Simulation summary

ZrO2 (P2_1/c), diffusion of interstitial Sb, monoclinic, q=+5
functional: DFT-HSE06
remark: r2SCAN's barrier changed by -0.31 eV from the smaller supercell to the larger, so it may not be converged in the cell's size
barrier to migration in the [1 0 1] direction: 2.37 eV

HfO2, O migration by the vacancy mechanism, polar orthorhombic, charge +2
functional: RPA+ on HSE06's orbitals
remark: not checked against measurements
migration barrier for a second-nearest-neighbor hop of 2.54 Å: 0.53 eV

ZnO, diffusion of interstitial Ga, wurtzite, q=+3
functional: RPA+ on HSE06's orbitals
remark: In r2SCAN a form with the displaced host atom further from the guest, or the host further rearranged, lies up to 0.3 eV below the lowest compact form; this method missed its lab check
hopping barrier within the (0 0 1) plane: 1.49 eV

Ga2O3, diffusion of interstitial P, β-phase, q=+5
functional: DFT-r2SCAN
remark: In r2SCAN a form with the displaced host atom further from the guest, or the host further rearranged, lies up to 0.2 eV below the lowest compact form; this method missed its lab check
ΔE_m ([0 1 0] direction): 2.39 eV

ordered ZnTe0.5Se0.5 (P-4m2), Zn vacancy migration, ion charge: 2, path: the easiest
functional: HSE06 on a learned potential's paths
diffusion barrier: 0.94 eV

GeO2 (P4_2/mnm), diffusion of interstitial Mg, rutile, q=+2
functional: DFT-r2SCAN
barrier to migration in the [0 0 1] direction: 0.39 eV
upper bound for the barrier height of long-range 3-D migration: 2.37 eV

TiO2, diffusion of interstitial Br, rutile, q=+1
functional: DFT-HSE06
remark: this method missed its lab check
migration energy for three-dimensional diffusion: 1.01 eV

GaSb, N migration by the interstitial mechanism, zinc-blende, charge -1
functional: CCSD(T) embedded in RPA+
remark: r2SCAN's barrier changed by -0.35 eV from the smaller supercell to the larger, so it may not be converged in the cell's size; The final single points moved r2SCAN's barrier by +0.31 eV, so it depends on the k-points, or on which electronic state a run finds; HSE06's own value at that k-point differs by 0.32 eV from that with the cell's usual sampling, so the defect's levels disperse or its state differs; The region's orbitals weren't clearly set apart from the rest in both structures, so the two regions may not be alike; The program warned of embedding_orbital_count_uncertain
migration energy for three-dimensional diffusion: 1.19 eV

ZnTe (F-43m), diffusion of interstitial Zr, zinc-blende, q=+2, unpaired electrons: 2
functional: DFT-r2SCAN
remark: The search reached its limit of time before it had tried every likely hop, so a lower path is likelier than usual; If the spin changes on the way, to 0 unpaired electrons, the barrier in r2SCAN could be as low as 1.25 eV
migration barrier in all three dimensions: 1.79 eV

GaCdSbS (R3m), diffusion of interstitial S, path: the easiest
functional: r²SCAN+rVV10 on a learned potential's paths
diffusion barrier: 0.47 eV

GaP, Au migration by the interstitial mechanism, zinc-blende, charge +1
functional: DFT-HSE06
remark: In earlier runs, with structures that HSE06 relaxed itself, its barrier was 0.37 eV, so r2SCAN's may not suit this or the later methods
migration energy for three-dimensional diffusion: 0.48 eV

Si2N2O, diffusion of interstitial He, orthorhombic, q=0
functional: DFT-r2SCAN
remark: this method missed its lab check
ΔE_m ([0 0 1] direction): 0.23 eV

BAs, diffusion of interstitial Ge, zinc-blende, q=0
functional: RPA+ on HSE06's orbitals
remark: HSE06's own value at that k-point differs by 0.38 eV from that with the cell's usual sampling, so the defect's levels disperse or its state differs; this method missed its lab check
migration energy for three-dimensional diffusion: 1.95 eV

GaN (P6_3mc), diffusion of interstitial Sn, wurtzite, q=+2
functional: DFT-r2SCAN
barrier to migration along the (0 0 1) plane: 1.33 eV
upper bound for the barrier height of long-range 3-D migration: 2.30 eV

SnO2, diffusion of interstitial Co, rutile, q=+2, unpaired electrons: 3
functional: CCSD(T) embedded in RPA+
remark: this method missed its lab check
ΔE_m ([0 0 1] direction): 0.26 eV

CaF2 (Fm-3m), Pd migration by the interstitial mechanism, fluorite-type, charge +2, unpaired electrons: 2
functional: DFT-r2SCAN
remark: r2SCAN's barrier changed by -0.37 eV from the smaller supercell to the larger, so it may not be converged in the cell's size
migration barrier in all three dimensions: 2.40 eV

C, diffusion of interstitial S, diamond-cubic, q=0
functional: RPA+ on r²SCAN's orbitals
remark: r2SCAN's own value at that k-point differs by 0.52 eV from that with the cell's usual sampling, so the defect's levels disperse or its state differs
migration energy for three-dimensional diffusion: 3.65 eV

Al2O3 (C2/m), diffusion of interstitial Hf, θ-phase, q=+4
functional: DFT-HSE06
remark: The lowest form distorts the whole of the smaller supercell, so paths through it had only the larger one's lighter search; In r2SCAN a form with the displaced host atom further from the guest, or the host further rearranged, lies up to 0.3 eV below the lowest compact form
barrier to migration in the [0 1 0] direction: 2.10 eV

Cu (Fm-3m), Al migration by the vacancy mechanism, fcc, on Cu's site, paired with a vacancy of Cu
functional: DFT-r2SCAN
migration barrier in all three dimensions: 0.76 eV
max. E_TS over solute jumps: 0.67 eV
activation energy for diffusion (E_a): 1.85 eV
E_f^vac: 1.18 eV
solute–vacancy binding energy E_b (E_b > 0 for attraction): 0.08 eV
measured: Cu (Fm-3m): activation energy of diffusion 1.7129 eV (for Al)

ZrN (Fm-3m), diffusion of the Ta_Zr-v_Zr complex, rock-salt
functional: DFT-r2SCAN
migration barrier in all three dimensions: 4.28 eV
max. E_TS over solute jumps: 4.28 eV

YF3 (Pnma), Ga migration by the interstitial mechanism, orthorhombic, charge +3
functional: DFT-r2SCAN
barrier to migration in the [0 1 0] direction: 1.98 eV
upper bound for the barrier height of long-range 3-D migration: 2.30 eV

BN (F-43m), diffusion of the S_N-v_N complex, zinc-blende, q=+2
functional: DFT-r2SCAN
migration barrier in all three dimensions: 7.34 eV
max. E_TS over solute jumps: 5.54 eV

ZnPd12Ti3 (P4/mmm), diffusion of interstitial Pd, path: the easiest
functional: r²SCAN on a learned potential's paths
diffusion barrier: 0.27 eV

KH, K vacancy migration, rock-salt, q=-1
functional: RPA+ on r²SCAN's orbitals
migration barrier for the shortest hop (4.00 Å): 0.50 eV